crystal & symmetry & theory & remark & average electron effective mass [m0] & experiment \\
\hline
monoclinic Ca1 H4 Mg1 & P21/m & SCAN & - & 0.79 & - \\
monoclinic Ge4 S2 Se1 Te1 & Cm & DFT-LDA & - & 0.22 & - \\
orthorhombic Ge1 O8 Si1 Sn2 & Imm2 & DFT (PBE) & - & 0.22 & - \\
orthorhombic Ga2 In3 P5 & Imm2 & DFT (PBE) & - & 0.06 & - \\
zinc-blende ZnSe & - & DFT (PBEsol) & - & 0.09 & electron mass 0.17 m_e (zincblende, 300 K, density-of-states) \\
hexagonal Al2 S1 Se1 & P63mc & PBE+D3(BJ) & - & 0.49 & - \\
zinc-blende ScN & F-43m & DFT-LDA & doubtful & 0.83 & - \\
tetragonal Cd4 Mg1 Te8 Zn3 & I-4m2 & PBE+rVV10L & - & 0.08 & - \\